Computed values

- tetragonal perovskite lead(II) titanate: r²SCAN+rVV10 (remark: doubtful: it relaxed to a cell whose proportions differ from the given one's by over 8%) heat of formation -2.61 eV per atom [observed: formation enthalpy = -286.5 kcal/mol (distorted CaTiO3 type, 298 K)]
- trichromium silicide in Pm-3n, cubic: MACE-MPA-0 (machine-learned potential) heat of formation -0.33 eV per atom [observed: formation enthalpy = -30 kcal/mol (298 K)]
- KCoSbO4 in R-3: PBE+U heat of formation -1.73 eV per atom
- TaSi2CGe2 in P3m1: PET-OMat-S (machine-learned potential) heat of formation 0.30 eV per atom
- Au2InAs in Pmn2_1, orthorhombic: DFT (PBE) (remark: doubtful: it includes the strain energy of another functional's geometry) heat of formation 0.02 eV per atom
- Ge3Si in P3m1, trigonal: PBE+D3(BJ) heat of formation 0.03 eV per atom
- BaFe2P2 in I4/mmm, tetragonal: DFT (PBEsol) heat of formation -0.93 eV per atom
- W3NbS4Se4 in P-6m2, hexagonal: rev-vdW-DF2 (remark: doubtful: it includes the strain energy of another functional's geometry) heat of formation -0.81 eV per atom
- CsCuSnN2 in P-4m2, tetragonal: PET-OMat-S (machine-learned potential) heat of formation 0.43 eV per atom
- Lu2GaInO6 in P-6m2, hexagonal: DFT-LDA heat of formation -2.98 eV per atom
- In2Ga2Se3Te in P3m1, trigonal: DFT-LDA (remark: doubtful: it includes the strain energy of another functional's geometry) heat of formation -0.43 eV per atom
- samarium sesquitelluride in Pnma, orthorhombic: DFT-LDA heat of formation -1.37 eV per atom